| Compound | Space group | Functional | Result |
|---|---|---|---|
| GdPSe₂S₂ | No. 2 | r²SCAN+rVV10 | EFG Vzz (Gd) -7.57 ×10²¹ V/m²; Gd-site field-gradient asymmetry parameter 0.77; unsigned quadrupole coupling constant (QCC) of Gd 232 MHz; highest-frequency Gd NQR line 127 MHz; EFG Vzz (P) -1.82 ×10²¹ V/m²; P-site field-gradient asymmetry parameter 0.38 |
| SrMn(BO₃)₂ | No. 148 | r²SCAN+U | elastic stiffness constant C15 -22.3 GPa |